RPBE on r2SCAN geometries run on (-111) facet of monoclinic HfO₂ with an added HBr loading of 6.9 per nm² on the formerly bare surface, recoil ejection of HBr from the surface, 1.31 nm² cell at 0 K, HBr (no covalent bonds to the surface, Br highest) kicked as a whole along the outward normal (remark: not checked against measurements) finished: frozen-atom removal energy (to take neutral HBr far away with every atom frozen) = 0.13 eV